Relaxed structures from a DFT study of a C vacancy near the interface of SiO2 on 4H-SiC(11-20)

They can include metastable forms and reference structures, such as a clean host or a free molecule. Learned potentials proposed many of the starting structures, and made any amorphous part.

A periodic cell (C79H4O57Si106), relaxed in r2SCAN:
246
Lattice="10.6618 0 0 0 10.0772 0 0.455 0.5969 26.1351" pbc="T T T"
C 8.083 2.091 0.522
Si 2.781 0.132 0.607
C 2.804 2.054 0.582
C 4.529 7.053 0.644
C 6.395 9.496 0.615
Si 8.095 0.189 0.713
Si 4.551 5.164 0.712
C 10.027 7.199 0.734
Si 6.321 7.6 0.655
C 1.062 9.491 0.747
Si 1 2.61 0.765
Si 6.309 2.701 0.77
C 0.912 4.506 0.772
C 6.317 4.573 0.812
Si 9.9 5.329 0.779
Si 1.152 7.646 0.875
Si 9.002 2.707 2.136
Si 0.1 0.147 2.217
Si 5.422 0.126 2.165
Si 3.677 2.641 2.186
C 3.663 4.522 2.231
C 7.248 7.086 2.215
Si 3.696 7.684 2.23
Si 9.023 7.749 2.228
C 3.648 9.59 2.178
C 8.987 9.636 2.229
C 0.101 2.031 2.26
C 5.443 2.015 2.262
C 9.008 4.598 2.264
Si 1.891 5.137 2.28
Si 7.229 5.201 2.304
C 1.959 7.007 2.358
Si 2.77 0.139 3.729
C 2.776 2.027 3.745
C 8.119 2.066 3.724
C 4.593 7.056 3.741
C 6.329 9.593 3.735
Si 8.097 0.173 3.762
Si 0.996 2.654 3.794
Si 6.337 2.659 3.788
C 0.998 4.536 3.811
C 6.335 4.549 3.813
Si 4.559 5.157 3.773
Si 9.892 5.191 3.802
C 9.889 7.094 3.779
Si 1.011 7.692 3.812
Si 6.354 7.709 3.758
C 0.994 9.582 3.758
C 3.675 9.564 5.237
Si 0.095 0.147 5.302
Si 5.435 0.145 5.305
C 0.12 2.034 5.331
C 5.459 2.036 5.328
Si 3.674 2.618 5.314
Si 9.007 2.674 5.296
C 3.669 4.521 5.317
C 9.003 4.561 5.328
Si 1.9 5.168 5.331
Si 7.227 5.199 5.334
C 1.902 7.068 5.333
C 7.225 7.1 5.31
Si 3.688 7.681 5.258
Si 8.992 7.718 5.311
C 8.96 9.61 5.315
Si 4.571 5.183 6.836
C 4.578 7.061 6.78
C 9.881 7.082 6.841
Si 0.982 7.695 6.845
C 0.967 9.577 6.828
Si 2.79 10.014 6.83
Si 8.082 0.171 6.879
C 2.821 1.941 6.889
C 8.121 2.062 6.852
Si 1.032 2.632 6.875
Si 6.351 2.687 6.865
C 1.023 4.533 6.866
C 6.351 4.573 6.867
Si 9.902 5.186 6.856
Si 6.328 7.729 6.851
C 6.248 9.622 6.913
Si 3.589 7.791 8.184
C 5.48 2.126 8.427
C 10.795 2.063 8.422
Si 3.692 2.697 8.392
Si 9.019 2.699 8.395
C 3.683 4.586 8.377
C 9.022 4.587 8.398
Si 1.906 5.197 8.392
Si 7.246 5.227 8.395
C 1.872 7.078 8.369
C 7.243 7.122 8.379
Si 9.021 7.738 8.385
C 9.021 9.627 8.396
Si 0.153 10.249 8.388
Si 5.381 0.26 8.557
C 4.549 7.221 9.814
Si 2.988 0.269 9.945
C 2.811 2.132 9.942
C 8.134 2.098 9.942
C 1.036 4.598 9.947
C 6.357 4.635 9.943
Si 9.928 5.236 9.922
Si 4.573 5.274 9.893
C 9.938 7.136 9.917
Si 1.06 7.755 9.915
Si 6.36 7.774 9.904
C 1.139 9.65 9.887
Si 8.154 10.279 9.938
Si 1.027 2.714 9.963
Si 6.361 2.743 9.964
C 6.386 9.656 9.979
C 7.288 7.149 11.437
Si 3.717 7.769 11.41
C 5.469 2.112 11.507
C 10.801 2.111 11.523
Si 3.698 2.745 11.46
Si 9.028 2.725 11.473
C 3.719 4.629 11.458
C 9.049 4.616 11.461
Si 1.944 5.249 11.477
Si 7.271 5.254 11.47
C 1.947 7.143 11.453
Si 9.071 7.772 11.455
C 3.729 9.65 11.519
C 9.068 9.659 11.456
Si 5.489 10.294 11.512
Si 10.858 10.292 11.463
C 2.765 2.085 12.937
C 4.674 7.086 12.882
C 8.114 2.086 13.007
C 6.402 4.614 13.029
Si 4.623 5.211 13.006
Si 9.97 5.27 12.975
C 9.974 7.152 13.004
Si 1.097 7.782 13.01
Si 6.412 7.782 12.96
C 1.038 9.659 13.016
C 6.357 9.673 13.027
Si 2.798 10.282 13.027
Si 8.136 10.267 13.001
Si 6.36 2.732 13.06
Si 1.046 2.766 13.075
C 1.102 4.662 13.053
Si 3.882 7.723 14.391
Si 3.598 2.639 14.461
Si 9.002 2.771 14.453
C 9.062 4.65 14.487
Si 7.312 5.34 14.506
C 2.1 7.246 14.53
C 7.29 7.198 14.506
Si 9.049 7.739 14.534
C 3.754 9.564 14.514
C 9.029 9.594 14.482
Si 10.734 10.256 14.521
C 5.387 2.08 14.59
C 10.747 2.075 14.599
C 3.752 4.544 14.595
Si 2.017 5.367 14.603
Si 5.488 10.26 14.615
H 8.533 9.972 15.385
H 2.898 2.129 15.655
O 4.785 7.284 15.72
O 0.987 5.091 15.832
O 5.488 2.739 15.904
O 6.461 5.046 15.871
Si 10.041 5.349 15.925
O 9.729 6.96 15.86
O 0.611 9.512 15.871
O 3.111 9.489 15.851
O 6.227 9.492 15.87
O 8.468 2.379 15.971
O 0.358 2.464 16.011
Si 5.009 4.333 16.003
Si 6.317 7.842 15.979
Si 1.818 8.435 15.973
Si 9.699 2.838 16.956
O 9.626 4.459 17.23
O 1.667 7.616 17.347
O 4.368 4.656 17.438
O 6.948 7.484 17.435
O 9.678 2.087 18.35
Si 1.734 7.778 18.95
Si 7.166 8.117 18.923
Si 4.551 4.271 18.989
O 8.61 8.867 18.977
O 3.314 8.012 19.225
O 5.858 9.052 19.151
O 3.987 2.799 19.253
O 6.117 4.294 19.362
O 0.635 8.9 19.364
O 3.697 10.416 19.609
O 1.399 6.447 19.82
Si 9.313 2.105 19.921
O 3.75 5.296 19.919
Si 4.405 9.014 19.855
Si 9.837 9.197 20.006
O 7.195 7.068 20.146
Si 3.291 1.737 20.223
O 1.7 1.993 20.235
O 7.758 2.425 20.167
O 9.7 0.653 20.463
O 10.159 3.2 20.749
Si 6.87 3.672 20.655
Si 2.458 5.689 20.798
Si 0.986 2.967 21.311
O 7.736 4.846 21.33
O 1.739 4.39 21.415
O 9.714 8.388 21.39
O 4.596 8.642 21.416
Si 7.166 6.329 21.585
O 3.709 1.778 21.781
O 5.801 3.229 21.76
O 3.003 6.612 22.017
O 5.644 6.337 22.151
Si 4.402 7.354 22.377
Si 4.985 2.188 22.663
O 8.098 6.978 22.735
O 1.007 2.274 22.785
Si 8.972 8.331 22.817
O 5.879 0.898 22.982
O 7.972 9.555 23.13
Si 7.168 0.636 23.921
O 8.055 2 23.929
O 4.405 7.869 23.904
O 4.514 2.872 24.036
O 10.023 3.74 24.045
O 10.116 8.254 23.965
Si 0.841 3.103 24.163
O 2.204 3.996 24.343
O 7.572 4.535 24.432
Si 8.624 3.276 24.745
Si 3.62 3.64 25.121
Si 3.943 8.326 25.369
Si 10.28 8.954 25.404
O 6.451 10.446 25.381
O 4.301 5.069 25.525
Si 7.749 5.768 25.501
O 7.432 7.393 25.462
O 0.947 9.928 25.52
O 3.846 9.965 25.465
O 9.128 10.089 25.527
O 0.741 2.422 25.634
H 5.992 2.855 25.744
O 9.359 5.622 25.676
O 2.454 7.717 25.692
H 1.893 5.5 26.036

A periodic cell (C79H4O57Si106), relaxed in r2SCAN:
246
Lattice="10.6618 0 0 0 10.0772 0 0.455 0.5969 26.1351" pbc="T T T"
C 8.129 2.146 0.514
Si 2.832 0.187 0.607
C 2.847 2.111 0.578
C 6.447 9.552 0.603
Si 8.149 0.243 0.704
Si 4.592 5.222 0.717
C 4.574 7.111 0.662
C 10.073 7.252 0.739
Si 6.366 7.656 0.659
Si 1.044 2.666 0.765
Si 6.355 2.757 0.757
C 0.955 4.562 0.776
C 6.358 4.629 0.808
Si 9.943 5.384 0.78
C 1.115 9.544 0.752
Si 1.198 7.701 0.89
Si 5.48 0.185 2.142
Si 9.046 2.761 2.129
Si 0.157 0.203 2.222
C 5.486 2.073 2.245
Si 3.722 2.706 2.175
C 3.706 4.59 2.239
C 7.291 7.139 2.218
Si 9.069 7.802 2.232
C 3.705 9.653 2.177
C 9.048 9.689 2.219
C 0.144 2.087 2.258
C 9.048 4.652 2.263
Si 1.931 5.195 2.289
Si 7.269 5.257 2.301
Si 3.741 7.749 2.256
C 2.003 7.066 2.377
Si 2.832 0.208 3.726
C 2.819 2.102 3.728
C 8.159 2.12 3.711
C 6.404 9.65 3.696
Si 8.175 0.227 3.751
Si 1.035 2.712 3.791
Si 6.375 2.718 3.769
C 1.033 4.594 3.819
C 6.367 4.608 3.807
Si 4.597 5.244 3.785
Si 9.925 5.244 3.806
C 4.63 7.141 3.792
C 9.931 7.146 3.787
Si 1.056 7.75 3.83
Si 6.401 7.767 3.763
C 1.065 9.64 3.763
Si 5.508 0.2 5.236
C 3.736 9.651 5.24
Si 0.208 0.193 5.328
C 0.151 2.08 5.32
C 5.483 2.097 5.296
Si 3.71 2.741 5.276
Si 9.037 2.719 5.286
C 3.706 4.634 5.326
C 9.028 4.609 5.33
Si 1.923 5.234 5.345
Si 7.251 5.246 5.334
C 7.255 7.141 5.319
Si 3.707 7.772 5.332
Si 9.039 7.762 5.325
C 9.072 9.653 5.303
C 1.934 7.129 5.36
Si 8.155 0.196 6.825
Si 3.002 0.264 6.823
C 2.814 2.13 6.802
C 8.136 2.092 6.823
Si 6.361 2.735 6.834
C 6.391 9.646 6.775
Si 1.027 2.702 6.856
C 1.024 4.586 6.872
C 6.345 4.627 6.862
Si 9.916 5.228 6.866
Si 4.561 5.268 6.894
C 9.924 7.13 6.861
C 4.538 7.216 6.934
Si 1.052 7.745 6.892
Si 6.349 7.767 6.859
C 1.148 9.637 6.903
Si 5.375 0.253 8.197
C 5.474 2.118 8.365
C 10.789 2.055 8.394
Si 3.686 2.69 8.365
Si 9.013 2.69 8.379
C 3.676 4.578 8.41
C 9.015 4.578 8.391
Si 1.899 5.187 8.422
Si 7.239 5.219 8.402
C 1.863 7.068 8.437
C 7.236 7.114 8.387
Si 9.015 7.729 8.395
C 9.016 9.619 8.37
Si 0.148 10.241 8.4
Si 3.58 7.785 8.572
C 6.23 9.616 9.838
C 2.806 1.929 9.855
C 8.108 2.052 9.913
Si 1.02 2.626 9.944
Si 6.338 2.679 9.932
C 6.349 4.565 9.938
Si 9.9 5.176 9.934
C 9.88 7.07 9.939
Si 6.324 7.722 9.912
Si 2.77 10.008 9.938
Si 8.069 10.237 9.883
C 1.021 4.526 9.955
Si 4.567 5.174 9.951
C 4.573 7.054 9.968
Si 0.976 7.687 9.963
C 0.95 9.573 9.963
Si 3.651 2.606 11.419
C 7.24 7.09 11.448
C 8.943 9.597 11.443
Si 5.404 10.221 11.442
C 5.433 2.034 11.473
C 10.755 2.045 11.511
Si 8.984 2.662 11.463
C 3.67 4.502 11.468
C 9.01 4.551 11.464
Si 1.908 5.165 11.492
Si 7.232 5.189 11.471
C 1.9 7.063 11.483
Si 3.682 7.662 11.491
Si 9.008 7.71 11.47
C 3.655 9.546 11.522
Si 10.733 10.227 11.488
C 2.71 1.993 12.912
C 4.619 6.982 12.948
C 8.062 2.015 12.997
Si 6.309 2.655 13.039
C 6.355 4.537 13.025
Si 4.569 5.107 13.022
Si 9.922 5.199 12.982
C 9.918 7.083 13.014
Si 1.039 7.706 13.033
Si 6.348 7.705 12.969
C 0.954 9.582 13.024
C 6.267 9.597 12.983
Si 2.723 10.195 13.021
Si 8.044 10.195 12.99
Si 0.994 2.688 13.068
C 1.054 4.585 13.064
Si 3.54 2.553 14.441
Si 3.826 7.642 14.439
Si 8.947 2.698 14.45
C 9.009 4.578 14.49
Si 7.258 5.266 14.508
C 7.23 7.127 14.515
Si 8.988 7.671 14.541
C 3.68 9.487 14.514
C 8.951 9.527 14.474
Si 10.66 10.183 14.527
C 5.33 2.005 14.566
C 10.692 2.002 14.594
C 3.693 4.454 14.606
Si 1.961 5.288 14.617
C 2.04 7.17 14.557
Si 5.412 10.188 14.583
H 8.452 9.906 15.374
H 2.839 2.025 15.627
O 0.929 5.019 15.845
O 4.732 7.23 15.774
O 3.034 9.43 15.849
O 6.173 9.435 15.836
O 5.442 2.652 15.885
O 6.406 4.967 15.87
Si 9.984 5.281 15.929
O 9.672 6.892 15.865
O 0.528 9.434 15.879
O 8.423 2.303 15.973
O 0.31 2.398 16.002
Si 4.96 4.244 16.002
Si 6.271 7.789 15.99
Si 1.747 8.37 15.986
Si 9.656 2.771 16.952
O 9.566 4.391 17.232
O 4.333 4.585 17.439
O 6.935 7.466 17.441
O 1.618 7.569 17.374
O 9.665 2.033 18.355
Si 7.165 8.114 18.924
Si 4.548 4.28 19.003
Si 1.719 7.79 18.968
O 8.608 8.867 18.975
O 5.856 9.049 19.142
O 3.301 8.038 19.209
O 4.01 2.813 19.323
O 6.119 4.339 19.361
O 0.63 8.93 19.361
O 3.718 10.429 19.636
Si 9.306 2.103 19.926
O 3.741 5.33 19.901
O 1.392 6.485 19.877
Si 4.407 9.015 19.855
Si 9.831 9.206 20.009
O 7.757 2.456 20.16
O 7.2 7.087 20.165
Si 3.305 1.738 20.268
O 1.713 1.981 20.262
O 9.669 0.653 20.491
Si 6.875 3.707 20.65
O 10.169 3.198 20.738
Si 2.467 5.704 20.816
Si 0.992 2.972 21.316
O 7.751 4.866 21.337
O 1.751 4.393 21.411
O 9.732 8.384 21.388
O 4.602 8.632 21.411
Si 7.188 6.35 21.606
O 5.796 3.264 21.745
O 3.721 1.776 21.827
O 3.029 6.602 22.048
O 5.669 6.349 22.182
Si 4.423 7.362 22.396
Si 5.012 2.219 22.672
O 1.019 2.3 22.799
O 8.12 7.005 22.754
Si 9.005 8.356 22.824
O 5.93 0.943 22.977
O 8.017 9.593 23.126
Si 7.222 0.683 23.913
O 8.106 2.05 23.918
O 4.434 7.904 23.915
O 4.561 2.919 24.044
O 10.067 3.804 24.047
O 10.155 8.293 23.968
Si 0.879 3.152 24.164
O 2.247 4.039 24.333
O 7.616 4.587 24.431
Si 8.668 3.329 24.739
Si 3.661 3.694 25.12
Si 3.987 8.376 25.381
Si 10.329 9.004 25.403
O 6.504 10.495 25.37
O 4.338 5.124 25.53
Si 7.79 5.824 25.498
O 7.471 7.448 25.462
O 0.996 9.98 25.525
O 3.896 10.016 25.466
O 9.178 10.142 25.517
O 0.781 2.477 25.638
H 6.042 2.912 25.729
O 9.4 5.683 25.677
O 2.499 7.767 25.709
H 1.938 5.557 26.042

A periodic cell (C79H4O57Si106, charge +1, net moment 1 μB), relaxed in r2SCAN:
246
Lattice="10.6618 0 0 0 10.0772 0 0.455 0.5969 26.1351" pbc="T T T"
C 8.105 2.119 0.52
Si 2.804 0.164 0.627
C 2.826 2.083 0.587
C 6.419 9.525 0.611
Si 8.12 0.218 0.706
Si 4.575 5.194 0.713
C 4.554 7.083 0.662
C 10.053 7.227 0.738
Si 6.345 7.629 0.655
Si 1.022 2.64 0.761
Si 6.333 2.73 0.759
C 0.935 4.537 0.775
C 6.339 4.601 0.81
Si 9.923 5.359 0.776
C 1.087 9.519 0.758
Si 1.177 7.675 0.883
Si 9.022 2.735 2.127
Si 0.125 0.18 2.219
Si 5.45 0.155 2.157
Si 3.7 2.674 2.178
C 3.687 4.558 2.239
C 7.273 7.113 2.219
Si 3.722 7.718 2.248
Si 9.049 7.776 2.226
C 3.675 9.622 2.216
C 9.014 9.664 2.229
C 5.463 2.043 2.254
C 0.121 2.063 2.261
C 9.03 4.626 2.264
Si 1.914 5.169 2.28
Si 7.252 5.228 2.298
C 1.986 7.039 2.371
C 2.794 2.065 3.743
C 8.134 2.093 3.719
C 6.354 9.618 3.728
Si 2.795 0.178 3.762
Si 8.126 0.201 3.752
Si 1.012 2.689 3.788
Si 6.352 2.686 3.772
C 1.02 4.569 3.817
C 6.351 4.575 3.81
Si 4.582 5.206 3.775
Si 9.913 5.218 3.798
C 4.614 7.109 3.78
C 9.922 7.12 3.781
Si 1.04 7.724 3.817
Si 6.385 7.733 3.759
C 1.028 9.616 3.769
Si 0.128 0.181 5.297
Si 5.465 0.17 5.281
C 0.127 2.07 5.327
C 5.461 2.058 5.311
Si 3.688 2.693 5.278
Si 9.013 2.699 5.286
C 3.691 4.578 5.315
C 9.025 4.583 5.331
Si 1.916 5.211 5.332
Si 7.249 5.2 5.329
C 1.929 7.107 5.348
C 7.269 7.097 5.304
Si 3.703 7.725 5.309
Si 9.037 7.735 5.31
C 9.015 9.627 5.298
C 3.687 9.618 5.355
Si 2.731 0.233 6.85
Si 8.137 0.177 6.836
C 2.785 2.094 6.832
C 8.123 2.065 6.837
Si 6.342 2.666 6.848
Si 4.59 5.189 6.846
C 4.616 7.088 6.822
Si 6.387 7.711 6.829
C 6.362 9.597 6.813
Si 1.001 2.711 6.863
C 1.03 4.598 6.877
C 6.357 4.559 6.869
Si 9.913 5.218 6.86
C 9.929 7.114 6.857
Si 1.043 7.737 6.865
C 1.003 9.623 6.859
C 5.429 2.003 8.392
C 10.782 2.076 8.406
Si 3.675 2.691 8.376
Si 9.005 2.696 8.384
C 3.703 4.576 8.391
C 9.025 4.582 8.392
Si 1.936 5.225 8.405
Si 7.25 5.199 8.396
C 7.26 7.097 8.38
C 1.974 7.162 8.4
Si 3.802 7.68 8.375
Si 9.034 7.73 8.387
C 9.005 9.62 8.38
Si 5.509 10.165 8.372
Si 10.769 10.262 8.391
Si 2.715 0.233 9.904
C 2.775 2.092 9.907
C 8.115 2.063 9.923
Si 6.336 2.666 9.943
C 1.035 4.6 9.94
C 6.363 4.559 9.931
Si 4.595 5.186 9.935
Si 9.917 5.218 9.924
C 4.621 7.084 9.919
C 9.935 7.112 9.918
Si 1.044 7.74 9.938
Si 6.393 7.71 9.927
C 0.988 9.629 9.927
C 6.353 9.598 9.93
Si 8.13 10.251 9.92
Si 0.996 2.714 9.951
Si 3.67 2.69 11.45
C 7.293 7.096 11.449
Si 3.706 7.712 11.427
C 3.674 9.608 11.384
C 5.44 2.064 11.485
C 10.77 2.091 11.512
Si 8.997 2.697 11.469
C 3.698 4.567 11.466
C 9.039 4.582 11.456
Si 1.931 5.218 11.487
Si 7.261 5.199 11.471
C 1.934 7.112 11.461
Si 9.06 7.736 11.466
C 9.003 9.624 11.457
Si 5.441 10.254 11.453
Si 10.771 10.271 11.489
C 2.734 2.04 12.915
C 4.65 7.044 12.898
C 8.082 2.052 12.998
Si 6.329 2.691 13.049
C 6.378 4.573 13.023
Si 4.599 5.164 13.016
Si 9.95 5.235 12.98
C 9.957 7.119 13.008
Si 1.075 7.748 13.021
Si 6.387 7.739 12.96
C 0.997 9.626 13.009
C 6.297 9.63 12.983
Si 2.758 10.242 12.967
Si 8.077 10.233 12.994
Si 1.016 2.733 13.071
C 1.082 4.628 13.054
Si 3.857 7.682 14.402
Si 3.564 2.599 14.45
Si 8.972 2.736 14.452
C 9.036 4.615 14.484
Si 7.286 5.304 14.507
C 2.075 7.211 14.535
C 7.26 7.164 14.506
Si 9.02 7.707 14.539
C 3.722 9.523 14.456
C 8.983 9.563 14.469
Si 10.694 10.224 14.523
C 5.351 2.042 14.571
C 10.719 2.042 14.594
C 3.724 4.503 14.596
Si 1.992 5.332 14.612
Si 5.445 10.225 14.583
H 8.495 9.941 15.376
H 2.855 2.087 15.636
O 4.754 7.27 15.737
O 0.959 5.058 15.834
O 3.035 9.508 15.765
O 6.194 9.469 15.835
O 5.463 2.693 15.884
O 6.432 5.007 15.865
Si 10.013 5.316 15.929
O 9.701 6.927 15.858
O 0.546 9.461 15.871
O 8.444 2.341 15.968
O 0.331 2.435 16
Si 4.985 4.287 16.007
Si 6.293 7.822 15.986
Si 1.78 8.413 15.966
Si 9.674 2.803 16.957
O 9.593 4.425 17.226
O 1.675 7.612 17.349
O 4.352 4.62 17.438
O 6.941 7.483 17.433
O 9.672 2.058 18.351
Si 7.17 8.118 18.927
Si 4.554 4.277 19.001
Si 1.741 7.79 18.956
O 8.617 8.862 18.972
O 5.865 9.057 19.145
O 3.32 8.03 19.217
O 3.997 2.809 19.285
O 6.123 4.314 19.359
O 0.638 8.915 19.351
O 3.716 10.428 19.624
O 1.406 6.468 19.837
Si 9.312 2.103 19.926
O 3.755 5.319 19.913
Si 4.416 9.021 19.859
Si 9.842 9.199 20.003
Si 3.3 1.741 20.245
O 1.708 1.989 20.247
O 7.761 2.439 20.163
O 7.197 7.078 20.156
O 9.69 0.65 20.474
O 10.166 3.201 20.741
Si 6.877 3.689 20.652
Si 2.468 5.702 20.806
Si 0.992 2.975 21.309
O 7.746 4.857 21.335
O 1.748 4.397 21.411
O 9.731 8.385 21.387
O 4.609 8.642 21.417
Si 7.18 6.34 21.598
O 3.714 1.783 21.805
O 5.804 3.246 21.754
O 3.019 6.614 22.032
O 5.662 6.347 22.176
Si 4.417 7.363 22.388
Si 5 2.204 22.666
O 8.116 6.99 22.747
O 1.015 2.292 22.79
Si 8.995 8.343 22.816
O 5.902 0.918 22.982
O 8 9.571 23.133
Si 7.195 0.657 23.913
O 8.082 2.021 23.928
O 4.421 7.896 23.913
O 4.542 2.893 24.044
O 10.142 8.275 23.967
O 10.046 3.775 24.051
Si 0.861 3.128 24.161
O 2.226 4.018 24.346
O 7.592 4.559 24.433
Si 8.647 3.302 24.735
Si 3.643 3.666 25.117
Si 3.969 8.353 25.379
Si 10.31 8.98 25.4
O 6.48 10.471 25.379
O 4.32 5.096 25.533
Si 7.77 5.797 25.494
O 7.451 7.422 25.464
O 0.978 9.954 25.53
O 3.882 9.992 25.499
O 9.158 10.115 25.529
O 0.761 2.45 25.638
H 6.015 2.88 25.737
O 9.379 5.656 25.678
O 2.481 7.745 25.707
H 1.917 5.529 26.039

A periodic cell (C79H4O57Si106, charge +1, net moment 1 μB), relaxed in r2SCAN:
246
Lattice="10.6618 0 0 0 10.0772 0 0.455 0.5969 26.1351" pbc="T T T"
C 8.117 2.129 0.514
Si 2.818 0.173 0.606
C 2.838 2.094 0.578
C 6.433 9.535 0.603
Si 8.135 0.228 0.7
Si 4.584 5.205 0.709
C 4.564 7.094 0.658
C 10.063 7.237 0.736
Si 6.355 7.64 0.652
C 1.101 9.528 0.75
Si 1.033 2.649 0.756
Si 6.345 2.741 0.752
C 0.945 4.546 0.772
C 6.349 4.612 0.805
Si 9.933 5.369 0.772
Si 1.187 7.684 0.881
Si 5.466 0.168 2.142
Si 9.034 2.745 2.121
Si 0.14 0.188 2.212
C 5.475 2.055 2.247
Si 3.712 2.687 2.169
C 3.696 4.57 2.236
C 7.281 7.124 2.217
Si 3.73 7.729 2.244
Si 9.058 7.786 2.223
C 3.692 9.633 2.186
C 9.031 9.673 2.221
C 0.134 2.072 2.256
C 9.038 4.636 2.26
Si 1.922 5.179 2.278
Si 7.26 5.24 2.293
C 1.994 7.049 2.371
Si 2.813 0.19 3.723
Si 8.153 0.212 3.746
C 2.808 2.08 3.732
C 8.148 2.104 3.713
C 6.381 9.632 3.71
Si 1.024 2.697 3.783
Si 6.366 2.7 3.764
C 1.026 4.577 3.814
C 6.359 4.59 3.805
Si 4.59 5.219 3.773
Si 9.917 5.228 3.796
C 4.622 7.119 3.782
C 9.923 7.13 3.782
Si 1.044 7.733 3.817
Si 6.392 7.748 3.755
C 1.046 9.624 3.762
Si 0.168 0.184 5.304
Si 5.49 0.186 5.25
C 0.141 2.07 5.321
C 5.475 2.077 5.302
Si 3.703 2.713 5.271
Si 9.026 2.707 5.28
C 3.697 4.603 5.32
C 9.024 4.594 5.328
Si 1.917 5.216 5.333
Si 7.248 5.225 5.326
C 7.254 7.121 5.313
Si 3.701 7.739 5.308
Si 9.033 7.745 5.314
C 3.717 9.626 5.269
C 9.043 9.637 5.302
C 1.928 7.113 5.351
Si 2.864 0.232 6.776
Si 8.149 0.187 6.83
C 2.806 2.095 6.819
C 8.131 2.079 6.829
Si 6.358 2.711 6.833
Si 6.364 7.739 6.847
C 6.367 9.625 6.801
Si 1.013 2.697 6.857
C 1.025 4.581 6.871
C 6.35 4.601 6.863
Si 4.572 5.224 6.868
Si 9.911 5.218 6.859
C 9.921 7.118 6.856
C 4.564 7.16 6.885
Si 1.039 7.731 6.87
C 1.088 9.623 6.881
Si 5.478 0.224 8.294
C 5.465 2.088 8.38
C 10.788 2.061 8.4
Si 3.684 2.686 8.371
Si 9.01 2.693 8.381
C 3.684 4.572 8.401
C 9.02 4.579 8.391
Si 1.905 5.188 8.412
Si 7.245 5.212 8.399
C 1.891 7.091 8.417
C 7.246 7.108 8.383
Si 9.024 7.727 8.391
C 9.016 9.618 8.375
Si 10.796 10.25 8.394
Si 3.648 7.676 8.462
C 2.798 1.992 9.882
C 8.114 2.06 9.92
Si 1.007 2.661 9.95
Si 6.344 2.686 9.946
C 6.355 4.571 9.936
Si 4.578 5.179 9.944
Si 9.907 5.193 9.932
C 4.587 7.08 9.938
C 9.905 7.088 9.93
Si 6.356 7.72 9.916
C 0.981 9.594 9.943
C 6.283 9.613 9.879
Si 8.104 10.246 9.903
C 1.027 4.553 9.95
Si 1.005 7.704 9.956
Si 2.75 10.16 9.984
Si 3.665 2.647 11.441
C 7.261 7.099 11.447
C 8.973 9.609 11.45
C 5.441 2.051 11.481
C 10.766 2.064 11.513
Si 8.993 2.679 11.47
C 3.684 4.534 11.467
C 9.023 4.566 11.462
Si 1.918 5.187 11.493
Si 7.246 5.198 11.475
C 1.915 7.084 11.474
Si 3.691 7.683 11.468
Si 9.031 7.721 11.471
C 3.673 9.572 11.486
Si 5.429 10.241 11.459
Si 10.754 10.247 11.493
C 2.725 2.016 12.918
C 4.634 7.01 12.925
C 8.075 2.033 12.999
Si 6.324 2.674 13.05
C 6.368 4.556 13.025
Si 4.585 5.133 13.025
Si 9.936 5.216 12.985
C 9.936 7.1 13.012
Si 1.056 7.724 13.032
Si 6.368 7.722 12.969
C 0.976 9.602 13.018
C 6.287 9.613 12.987
Si 2.74 10.219 13.018
Si 8.065 10.214 12.998
Si 1.006 2.71 13.075
C 1.068 4.605 13.061
Si 3.841 7.659 14.426
Si 3.555 2.576 14.452
Si 8.963 2.716 14.456
C 9.024 4.596 14.489
Si 7.274 5.284 14.512
C 7.246 7.144 14.512
C 2.058 7.189 14.549
Si 9.004 7.687 14.544
C 3.702 9.503 14.501
C 8.969 9.543 14.476
Si 10.678 10.202 14.531
C 5.345 2.023 14.573
C 10.708 2.021 14.597
C 3.71 4.477 14.604
Si 1.978 5.308 14.619
Si 5.431 10.206 14.592
H 8.473 9.922 15.378
H 2.849 2.05 15.635
O 0.944 5.035 15.841
O 4.746 7.243 15.756
O 6.187 9.448 15.839
O 3.046 9.454 15.827
O 5.451 2.671 15.888
O 6.421 4.984 15.869
Si 10 5.296 15.935
O 9.689 6.908 15.863
O 0.546 9.448 15.876
O 8.436 2.319 15.972
O 0.322 2.415 16.002
Si 4.973 4.265 16.012
Si 6.284 7.801 15.994
Si 1.765 8.385 15.986
Si 9.667 2.783 16.96
O 9.579 4.404 17.231
O 4.339 4.602 17.441
O 6.941 7.468 17.439
O 1.64 7.579 17.365
O 9.672 2.038 18.354
Si 7.166 8.113 18.929
Si 4.549 4.271 19.005
Si 1.727 7.781 18.967
O 8.611 8.861 18.972
O 5.856 9.046 19.138
O 3.309 8.022 19.211
O 4.009 2.797 19.296
O 6.119 4.325 19.359
O 0.633 8.916 19.356
O 3.706 10.417 19.628
Si 9.308 2.096 19.928
O 3.74 5.31 19.912
O 1.394 6.468 19.861
Si 4.408 9.01 19.855
Si 9.835 9.197 20.006
O 1.71 1.987 20.248
O 7.757 2.442 20.155
O 7.198 7.08 20.163
Si 3.3 1.732 20.252
O 9.679 0.645 20.485
Si 6.876 3.693 20.647
O 10.164 3.193 20.741
Si 2.461 5.695 20.817
Si 0.99 2.967 21.312
O 7.749 4.855 21.334
O 1.742 4.391 21.421
O 9.728 8.376 21.386
O 4.607 8.629 21.411
Si 7.183 6.338 21.602
O 5.8 3.248 21.746
O 3.715 1.775 21.811
O 3.022 6.602 22.042
O 5.664 6.338 22.177
Si 4.42 7.354 22.388
Si 5.004 2.205 22.663
O 1.016 2.285 22.793
O 8.116 6.989 22.753
Si 8.997 8.341 22.818
O 5.912 0.923 22.977
O 8.007 9.575 23.131
Si 7.205 0.664 23.908
O 8.091 2.029 23.921
O 4.431 7.892 23.911
O 4.552 2.901 24.04
O 10.056 3.784 24.047
O 10.147 8.277 23.965
Si 0.87 3.132 24.158
O 2.234 4.023 24.339
O 7.602 4.568 24.429
Si 8.657 3.31 24.73
Si 3.652 3.676 25.111
Si 3.977 8.36 25.372
Si 10.32 8.988 25.396
O 6.491 10.48 25.373
O 4.328 5.106 25.529
Si 7.78 5.808 25.489
O 7.461 7.432 25.462
O 0.989 9.961 25.524
O 3.888 10 25.474
O 9.171 10.126 25.521
O 0.77 2.458 25.636
H 6.027 2.891 25.73
O 9.389 5.666 25.673
O 2.491 7.75 25.706
H 1.927 5.539 26.036
